Computed values

PET-OMat-S (machine-learned potential) run on Mg-Sc-Cu compound Mg2ScCu (I4/mmm) (remark: without LO-TO splitting) finished: highest zone-center phonon = 249 cm-1
PET-MAD-S 1.6 (machine-learned potential) run on Ta-Rh-Zn compound TaRh2Zn (I4/mmm) (remark: without LO-TO splitting) finished: highest zone-center phonon = 203 cm-1
DFT-PBEsol run on La-Co-Bi compound La4CoBi2 (I4/mmm) (remark: without LO-TO splitting) finished: highest zone-center phonon = 136 cm-1
MEAM (force field) run on Ti5V7 (P-3m1) (remark: without LO-TO splitting) finished: highest zone-center phonon = 355 cm-1
DFT-PBEsol run on Zr-Ni-Zn-Al compound Zr2Ni4ZnAl (P-3m1) (remark: without LO-TO splitting) finished: highest zone-center phonon = 359 cm-1
DFT-PBEsol run on Au5Ag4In2 (Pbam) (remark: without LO-TO splitting) finished: highest zone-center phonon = 165 cm-1
DFT-PBEsol run on lead mercury telluride Pb5HgTe6 (C2/m) (remark: without LO-TO splitting) finished: highest zone-center phonon = 110 cm-1
DFT-PBEsol run on Ti-W compound Ti3W4 (Fmm2) (remark: without LO-TO splitting) finished: highest zone-center phonon = 245 cm-1